{"formula": "niobium diantimonide (NbSb2)", "sg": "C2/m", "case": "-3.6% biaxial strain in the (010) plane, other dimensions held", "xc": "r2SCAN meta-GGA", "mean distance to the closest neighbouring atom [Å]": 2.790, "shortest Sb nearest-neighbour distance [Å]": 2.714, "longest center-to-vertex distance in the Sb coordination polyhedron [Å]": 2.987}
{"formula": "Zn2Sc2O5", "sg": "P63/mmc", "xc": "revPBE", "remark": "doubtful: it includes the strain energy of another functional's geometry", "E_f [eV per atom]": -2.5}
{"formula": "ordered Nb0.5Ta0.5B", "sg": "P4/mmm", "xc": "DFT-LDA", "remark": "doubtful: it includes the strain energy of another functional's geometry", "E_f [eV per atom]": -0.6}
{"formula": "Co5CuSn2", "sg": "Pmm2", "xc": "DFT (PBEsol)", "theoretical Eg [eV]": 0.0}